theta-alumina in No. 12, vacancy-assisted diffusion of substitutional Fe on Al sites, path: the lowest for long-range travel along one line, charge -3 / GGA-PBEsol (remark: a rival form or path lies close; the supercell may bias an open shell's anisotropy; not checked against measurements) / dE_m/dε for in-plane biaxial strain, (001) plane (ε > 0 in tension) 7 meV/% / slope of the hopping barrier versus tensile strain for uniaxial loading along [100] -4 meV/%
gaseous TeCl(NEtMe), name: chloro(ethylmethylamido)tellurium / G0W0@ωB97X-D3(BJ)//ωB97X-D3(BJ) (remark: not checked against measurements) / IE of occupied level 14, numbered from the top with degenerate levels merged 20.6 eV / IE of occupied level 15, numbered from the top with degenerate levels merged 22.2 eV / IE of occupied level 16, numbered from the top with degenerate levels merged 24.2 eV / IE of occupied level 17, numbered from the top with degenerate levels merged 24.5 eV / IE of occupied level 18, numbered from the top with degenerate levels merged 28.2 eV
single Sb adatom at a triangular-microfacet step edge (B step) on the (111) face of Rh / r²SCAN+rVV10 (remark: the slab's magnetism may be an artefact) / adatom energy at the step bottom relative to the terrace -0.739 eV
reaction Sc(Me-amd)3* → Sc(CH3NC(CH3)NCH2)(Me-amd)2* + H* on Al/Sc-terminated Al3Sc(111) precovered with 2.0 Me-amd per nm², 2.03 nm² cell, Me-amd: N,N'-dimethylacetamidinate / harmonic transition-state theory on r²SCAN+rVV10//rev-vdW-DF2 (remark: the same calculation in rev-vdW-DF2 missed its lab check on clean surfaces' barriers; the layer rearranges into a higher form than its reference, and a lower one may exist; may be too fast, as any rise to the separated fragments isn't counted) / log10 k_fwd (s⁻¹) at 200 °C -2.1 / log10 k_fwd (s⁻¹) at 300 °C -0.2 / log10 k_fwd (s⁻¹) at 400 °C 1.1
B_Si + H near the HfO₂/Si(001) interface, 8.6 Å below the upper HfO₂/Si(001) interface (interface 1), in the Si / HSE06 hybrid DFT (remark: one site in one model; shallow levels aren't counted) / thermodynamically stable charge state across the entire band gap of Si 0.00 e
amorphous indium gallium zinc oxide with an atomic ratio of In:Ga:Zn = 2:3:1, Ga atom (bonded to 4 O at 1.85 to 1.95 Å), pristine, quenched model 7 / r²SCAN with semicore states (remark: such values missed their lab check; a learned potential made the glass) / ⁷¹Ga quadrupole coupling C_Q (eQV_zz/h) -27.1 MHz
cluster of 4 palladium atoms on the otherwise adsorbate-free (110) face of rutile TiO₂, most stable configuration found, no reaction with the surface / rev-vdW-DF2 (remark: the same calculation in r2SCAN+rVV10 missed its lab check; depends on the slab's thickness) / energy gain per atom on clustering of isolated adatoms (positive if clustering is favorable) 0.83 eV / E_(N−1) + E_1 − E_N (adsorbed clusters and isolated adatom) 1.54 eV / formation energy per metal atom (reference: bulk metal) 1.52 eV / average binding energy per atom of the supported cluster, free-atom reference (positive = bound) 2.51 eV / E_frag (2 + 2 atoms, fragments adsorbed) 1.93 eV
HZO (HfZrO₄) in No. 7, N–Sc defect pair (N_{O}–Sc_{Hf}), polar orthorhombic phase, Hf and Zr in alternate (001) planes, charge +3, spin 1/2, on the O site with 2 Hf and 1 Zr at a mean 2.11 Å, about C1 symmetry, nucleus: N with 2 O at 1.34 to 1.35 Å, 1 Sc at 2.29 Å and 1 Hf at 2.30 Å, part of the defect and with the most spin / HSE06 hybrid DFT / principal component of A(¹⁴N) with the smallest absolute value -1.45 MHz / ¹⁴N A-tensor eigenvalue of intermediate magnitude -2.88 MHz / A(¹⁴N) principal value (largest in magnitude) 103 MHz / core contribution to A_iso(¹⁴N) -34.7 MHz
2H-aluminum nitride, B–Ge defect pair (B_{Al}–Ge_{Al}), charge 0, spin 1/2, about C1 symmetry, nucleus: N with 3 Al at 1.85 to 1.89 Å and 1 Ge at 2.03 Å, 2.03 Å from the atom with the most spin / r²SCAN on HSE06 geometries (remark: this charge is never the stable one; in a test radical the isotropic part was over 25% off the all-electron value) / ¹⁴N isotropic hyperfine coupling constant 85.5 MHz / ¹⁴N dipolar HFCC A_dip (A∥ = A_iso + 2A_dip) 7.94 MHz
compressively strained SiO₂/Si(001) (1.5% biaxial), Si atom (bonded to 1 O at 1.62 Å and 3 Si at 2.30 to 2.31 Å; bonded to the added O; 7.4 Å into the Si from the interface) at interstitial O (charge 0; 8.1 Å into the Si from the interface) in a stack / r²SCAN ΔSCF on HSE06 geometries (remark: atoms' shifts narrowly missed their lab check; one small model of the interface; the frozen core made Si's shifts 12% too large in test molecules) / BE(Si 2p) − mean BE(Si 2p inside defect-free Si) 0.49 eV
amorphous gallium zinc oxide with an atomic Ga:Zn ratio of 1:2, O atom (bonded to 1 Ga and 2 Zn; 2.79 Å from the defect) at an O vacancy (charge +2; the missing O was bonded to 1 Ga and 3 Zn; nearest metals Zn at 2.1 Å, Ga at 2.3 Å, Zn at 2.5 Å, Zn at 2.7 Å and Zn at 2.9 Å) / HSE06 on r²SCAN geometries (remark: such values missed their lab check; a learned potential made the glass; includes a lasting rearrangement of the glass) / ¹⁷O C_Q 5.23 MHz
a Ga vacancy near the interface of Al2O3 on Ga-terminated GaAs(001), 9.0 Å into the GaAs from interface 2, the lower cation-terminated (001) face of GaAs against Al2O3, at a site bonded to 4 As / r2SCAN meta-GGA (remark: one site in one model; one charge is only metastable; the defect moves or rebonds away from this site; not converged with the cell's size; the same calculation in HSE06 missed its lab check) / (0/-1) charge transition level above the VBM of GaAs -0.33 eV